Calculated properties

- clean molybdenum (110) surface, reaction C5H7N2* + H2 → IMe + H* at a full inhibitor layer of 1,3-dimethylimidazol-2-ylidene (bound by IMe → C5H7N2* + ½ H2; 2.6 per nm²), 1.54 nm² periodic slab, gas held at 10 Pa: transition-state theory on optB88-vdW//r2SCAN+rVV10 (remark: r2SCAN+rVV10 missed its lab check on layers' densities and losses; a lower path may exist; the saddle may be that of another motion) Arrhenius activation energy of the reaction from the adsorbed state (250 °C) 0.79 eV, log10 of the rate constant of the reaction from the adsorbed state in s⁻¹ (250 °C) 3.1, log10 of the reverse rate constant in s⁻¹ (250 °C) -0.4, log10 of the reaction probability per collision (250 °C) -14.7
- the reaction AlBrI3* → AlBrI2* + I* on Al-terminated Al3Ta(110): r2SCAN+rVV10//rev-vdW-DF2 (remark: this method puts whole depositions too far uphill; a bond is so stretched that an adsorbate may be little more than its pieces) reaction energy (each species adsorbed separately) -0.81 eV